First-principles data

r2SCAN meta-GGA gives PtK2H2F8 [P2_1/c] a mean atomic volume of 14.1 A^3/atom.

r2SCAN meta-GGA gives Yb2Te4O11 [C2/c] a second-order elastic constant C46 of -14.0 GPa.

r2SCAN meta-GGA predicts that AuPt6Rh [C2/m] has a Curie point of 361 K, a magnetic transition temperature from mean-field theory (MFT) of 495 K, an asymptotic Curie temperature of 457 K and a width of the magnon spectrum of 768 meV.

r2SCAN meta-GGA gives CuF2 [Pbcn] a c-axis hole effective mass of 11 m₀, a hole effective mass along a of 13 m₀ and a hole effective mass along b of 22 m₀.